Calculated properties

Compound  System  Method  Remark  Result
bare Ru(0001) versus chlorinated monoclinic HfO2(-111), with 2.3 terminal Cl and 6.9 bridging Cl per nm²  initial uptake of RuO4 with no inhibitor, 10 Pa precursor partial pressure  transition-state theory on r2SCAN+rVV10 (no better than guessing on published processes)  this method missed its lab check on sticking probabilities; first steps on ideal surfaces, not a film's selectivity; the limits are for a further step that takes 1 s or no time; this approach missed its lab check on selectivity; uptake on Ru(0001) may be too high  lower limit of log10 of the uptake rate on Ru(0001) over that on chlorinated HfO2 (150 °C) 14.4; lower limit of log10 of the uptake rate on Ru(0001) over that on chlorinated HfO2 (250 °C) 12.4; lower limit of log10 of the uptake rate on Ru(0001) over that on chlorinated HfO2 (350 °C) 11.1; upper limit of log10 of the uptake rate on Ru(0001) over that on chlorinated HfO2 (150 °C) 24.4; upper limit of log10 of the uptake rate on Ru(0001) over that on chlorinated HfO2 (250 °C) 22.9; upper limit of log10 of the uptake rate on Ru(0001) over that on chlorinated HfO2 (350 °C) 21.8
pristine Mo(110)  reaction [C4H9S]* + TaCl5 → Cl* + [C4H9S]TaCl4 at a full inhibitor layer of butanethiol (bound by BuSH → C4H9S* + ½ H2; 5.9 per nm²), cell footprint 1.54 nm², gas pressure set to 10 Pa  transition-state theory on optB88-vdW//r2SCAN+rVV10  not checked against measurements; an inhibitor lifts off the surface, over an unknown barrier; from a constrained structure, not a true saddle; includes a rearrangement of the surface; the top may be a constrained point on the way into the layer; with estimated vibrations  common logarithm of the forward reaction rate coefficient (per second, from the adsorbed state) at 400 °C -3.7; log10 of the reverse rate constant in s⁻¹ at 400 °C 12.8
amorphous SiO2 with 4.1 OH per 100 Å² of surface  reaction O-H* + HfCl4 → O-HfCl3* + HCl at a full inhibitor layer of bis(dimethylamino)dimethylsilane (bound by SiMe2(NMe2)2 + H* → SiC4H12N* + C2H7N; 2.1 per nm²), cell footprint 1.45 nm², gas pressure set to 10 Pa  transition-state theory on optB88-vdW//r2SCAN+rVV10  not checked against measurements; from a constrained structure, not a true saddle; one patch of a glass that a learned potential made; the slab has a lower form; the top may be a constrained point on the way into the layer; with estimated vibrations  base-10 logarithm of the reactive sticking coefficient, 250 °C -0.3
disordered RuO2 adlayer on Ru(0001) with surface OH coverage of 3.8 per nm² (model of native RuOx on Ru)  reaction C3H9OSi* + H* → C3H10OSi at a full inhibitor layer of (dimethylamino)trimethylsilane (bound by SiMe3(NMe2) + H* → SiC3H9* + C2H7N; 2.5 per nm²), 1.57 nm² periodic slab model  transition-state theory on r2SCAN+rVV10  this method missed its lab check on layers' densities and losses; its electronic state is in doubt; one patch of a glass that a learned potential made  log10 of the desorption rate constant of the gaseous product in s⁻¹ at 250 °C 3.0
wurtzite CoO(0001) with 5.7 bridging OH per nm² (a model of cobalt's native oxide)  reaction Ru(tmm)(CO)3 → Ru(tmm)(CO)2* + CO (Ru(tmm)(CO)3 = tricarbonyl(trimethylenemethane)ruthenium) at a full inhibitor layer of butylphosphonic acid (bound by BuPO3H2 → PC4H10O3* + H*; 2.8 per nm²), 1.40 nm² cell, gas at 10 Pa  transition-state theory on rev-vdW-DF2//r2SCAN+rVV10  not checked against measurements; this method nearly closes the oxide's gap; with estimated vibrations  common logarithm of the forward reaction rate coefficient (per second, from the adsorbed state) at 250 °C -9.3
pristine Cu(111)  reaction Mo(PhEt)2 → MoC8H10* + C8H10* (Mo(PhEt)2 = bis(ethylbenzene)molybdenum), 1.48 nm² periodic slab model  optB88-vdW//r2SCAN+rVV10  not checked against measurements; a structure isn't fully relaxed  ΔE_r for forming the adsorbed products from the non-interacting reactants, with the surface annealed -1.45 eV
a-HfO2:OH (6.7 per nm²) with Mo(cht)(CO)2* from the Mo(cht)(CO)3 → Mo(cht)(CO)2* + CO step  reaction Mo(cht)(CO)2* + H2 → Mo(cht)(CO)(H2)* + CO (with further changes of bonds), 1.19 nm² periodic slab model  rev-vdW-DF2//r2SCAN+rVV10  not checked against measurements; one patch of a glass that a learned potential made; the precursor's own reaction is doubtful; the reference surface relaxed to a lower form; the surface rearranged as it relaxed  E(adsorbed products) − E(separated reactants) 1.49 eV
Si(100)-2×1 fully covered by H–Si–Si–OH dimers with the same orientation along the row  reaction Si-H* + Hf(NEtMe)4 → Si-Hf(NEtMe)3* + HNEtMe (Hf(NEtMe)4 = tetrakis(ethylmethylamido)hafnium), 1.18 nm² periodic slab model  HSE06-D3(BJ)//r2SCAN+rVV10  r2SCAN+rVV10 missed its lab check on barriers; crowded by its periodic images  ΔE‡ (from the adsorbed state) 0.95 eV; transition-state level, with the zero of energy at the separated reactants -0.34 eV
bare TiN(100)  tricarbonyl(trimethylenemethane)ruthenium adsorbed on a full inhibitor layer of 1-octanethiol (bound by OctSH → C8H17S* + ½ H2; 5.6 per nm²), less one molecule per cell,, 1.78 nm² cell, gas at 10 Pa  transition-state theory on rev-vdW-DF2//r2SCAN+rVV10  not checked against measurements; its electronic state is in doubt; the reference layer relaxed to a lower form; with estimated vibrations  lg θ_eq for molecular adsorption at 250 °C, with no reactions considered -10.7
pristine W(110)  (tert-butyl)(dimethylamino)dimethylsilane adsorbed, 1.13 nm² periodic slab model  RPBE//r2SCAN+rVV10  not checked against measurements  molecular adsorption energy, E(surface + molecule) − E(surface) − E(molecule) 0.80 eV
amorphous WO3 with 4.1 × 10¹⁴ OH/cm² (model of W native oxide)  reaction O-H* + Ru(EtCp)(NC4H4) → O-Ru(NC4H4)* + EtCpH (Ru(EtCp)(NC4H4) = (ethylcyclopentadienyl)(pyrrolyl)ruthenium), cell footprint 1.46 nm², gas pressure set to 10 Pa  transition-state theory on optB88-vdW//r2SCAN+rVV10  r2SCAN+rVV10 missed its lab check on sticking probabilities; a lower path may exist; one patch of a glass that a learned potential made  log10 of the net rate per site in s⁻¹ at 150 °C, ignoring competing reactions -9.6; log10 of the net rate per site in s⁻¹ at 250 °C, ignoring competing reactions -4.5; log10 of the net rate per site in s⁻¹ at 350 °C, ignoring competing reactions -3.0; log10 of the net rate per site in s⁻¹ at 450 °C, ignoring competing reactions -2.0
amorphous Al2O3 with 7.2 OH per 100 Å² of surface  MoOF4 adsorbed on a full inhibitor layer of acetic acid (bound by AcOH + OH* → C2H3O2* + H2O; 5.4 per nm²), 1.11 nm² periodic slab model  r2SCAN+rVV10  not checked against measurements; one patch of a glass that a learned potential made; the reference layer relaxed to a lower form; the slab has a lower form  molecular adsorption energy, E(surface + molecule) − E(surface) − E(molecule) -1.20 eV
hydroxylated hexagonal La2O3(0001), with 10.0 OH per nm²  reaction O-H* + MoCl5 → O-MoCl4* + HCl, 1.20 nm² cell  HSE06-D3(BJ)//r2SCAN+rVV10  not checked against measurements; the slab has a lower form; the surface has many forms, and lower ones may exist  E(adsorbed products) − E(separated reactants) -3.42 eV; overall reaction energy, separated reactants to separated products -3.26 eV; by-product desorption energy 0.16 eV
pristine Ru(0001)  reaction [C4H10O3Si]* + Ru(tmm)(CO)3 → [C4H10O3Si]Ru(tmm)(CO)2* + CO (Ru(tmm)(CO)3 = tricarbonyl(trimethylenemethane)ruthenium) at a full inhibitor layer of butyltrihydroxysilane (bound by Si(nBu)(OH)3 → SiC4H11O3* + ½ H2; 5.1 per nm²), less one molecule per cell,, 1.57 nm² periodic slab model  rev-vdW-DF2//r2SCAN+rVV10  not checked against measurements; the reference layer relaxed to a lower form  transition-state level, with the zero of energy at the separated reactants 2.03 eV; ΔE‡ (from the adsorbed state) 2.48 eV; E(adsorbed products) − E(separated reactants) 1.87 eV; overall reaction energy, separated reactants to separated products 1.98 eV
(0001) face of beta-Si3N4 with a mixed termination of 6.0 Cl and 6.0 NH per square nanometre  bis(ethylcyclopentadienyl)ruthenium adsorbed, 1.50 nm² periodic slab model  ωB97M-V//r2SCAN+rVV10  not checked against measurements  molecular adsorption energy, E(surface + molecule) − E(surface) − E(molecule) -0.67 eV
Mo native oxide, modeled as a-MoO3 with 4.1 OH/nm²  reaction Ru(EtCp)2 → C14H17Ru* + H* (by C-H scission, and then H2O leaves to the gas; Ru(EtCp)2 = bis(ethylcyclopentadienyl)ruthenium) at a full inhibitor layer of butanethiol (bound by BuSH + OH* → C4H9S* + H2O; 4.1 per nm²), less one molecule per cell,, cell footprint 1.46 nm², gas pressure set to 10 Pa  transition-state theory on HSE06-D3(BJ)//r2SCAN+rVV10  not checked against measurements; its electronic state is in doubt; one patch of a glass that a learned potential made; the product can fall back, so it assumes a further step that takes 1 s; with estimated vibrations  log10 of the net rate per site in s⁻¹ at 150 °C, ignoring competing reactions -17.5; log10 of the net rate per site in s⁻¹ at 250 °C, ignoring competing reactions -14.8; log10 of the net rate per site in s⁻¹ at 350 °C, ignoring competing reactions -13.2
4H-SiC(0001), with one H on each top Si atom  reaction Si-H* + Ru(PhEt)(Et-chd) → Si-Ru(PhEt)(Et-chd·H)* (Ru(PhEt)(Et-chd) = (1-ethyl-1,4-cyclohexadiene)(ethylbenzene)ruthenium), 0.98 nm² cell  rev-vdW-DF2//r2SCAN+rVV10  not checked against measurements; on the hexagonally stacked one of this polytype's two terraces  ΔE_r for forming the adsorbed products from the non-interacting reactants, with the surface annealed 0.66 eV
amorphous TiO2 with 4.1 OH per nm², carrying the product of O-H* + Ru(cymene)(chd) → O-Ru(cymene)(chd·H)*  reaction Ru(cymene)(chd·H)* + H2 → RuH(cymene)(chd·H)* + H* (with that H on an atom that held the fragment, and then RuC16H24 leaves to the gas), 1.46 nm² cell, gas at 10 Pa  transition-state theory on HSE06-D3(BJ)//r2SCAN+rVV10  not checked against measurements; a lower path may exist; an upper limit; one patch of a glass that a learned potential made  log10 of the net rate per site in s⁻¹ at 150 °C, ignoring competing reactions -10.3; log10 of the net rate per site in s⁻¹ at 250 °C, ignoring competing reactions -7.4; log10 of the net rate per site in s⁻¹ at 350 °C, ignoring competing reactions -5.5; log10 of the net rate per site in s⁻¹ at 450 °C, ignoring competing reactions -4.3
pristine Co(0001)  dicarbonyl(cyclopentadienyl)cobalt adsorbed on a full inhibitor layer of aniline (bound by aniline → C6H6N* + ½ H2; 2.0 per nm²), 1.47 nm² periodic slab model  optB88-vdW//r2SCAN+rVV10  not checked against measurements; the inhibitors move aside, over an unknown barrier  molecular adsorption energy, E(surface + molecule) − E(surface) − E(molecule) -0.94 eV
wurtzite CoO(0001) with 5.7 bridging OH per nm² (a model of cobalt's native oxide) versus amorphous SiO2 with 4.1 OH per nm²  initial uptake of bis(acetylacetonato)dicarbonylruthenium with no inhibitor, 10 Pa precursor partial pressure  transition-state theory on HSE06-D3(BJ)//r2SCAN+rVV10 (no better than guessing on published processes)  r2SCAN+rVV10 missed its lab check on sticking probabilities; first steps on ideal surfaces, not a film's selectivity; one patch of a glass that a learned potential made; the limits are for a further step that takes 1 s or no time; the slab has a lower form; this approach missed its lab check on selectivity; uptake on SiO2 is rough; uptake on oxidised Co may be too low  lower limit of log10 of the uptake rate on oxidised Co over that on SiO2 at 150 °C -4.2; upper limit of log10 of the uptake rate on oxidized Co over that on SiO2 at 150 °C 2.7
Cu2O(100) with 5.6 bridging OH per nm² (a model of copper's native oxide), carrying the product of O-H* + Ru(dmpd)2 → O-Ru(dmpd)* + Hdmpd  reaction Ru(dmpd)* + H2 → RuH* + Hdmpd, cell footprint 1.43 nm², gas pressure set to 10 Pa  transition-state theory on r2SCAN+rVV10  not checked against measurements; a spin crossing wasn't calculated; the precursor's own reaction is doubtful; the reference surface relaxed to a lower form  log10 of the reverse rate constant in s⁻¹ at 250 °C 11.3
amorphous InGaZnO4 with 6.9 OH per 100 Å² of surface  reaction MoOCl4 → MoOCl3* + Cl*, cell footprint 1.16 nm², gas pressure set to 10 Pa  transition-state theory on ωB97M-V//r2SCAN+rVV10  r2SCAN+rVV10 missed its lab check on sticking probabilities; a higher saddle may lie on the way; one patch of a glass that a learned potential made; other bonds change too; the slab has a lower form  log10 of the reverse rate constant in s⁻¹ at 250 °C 10.0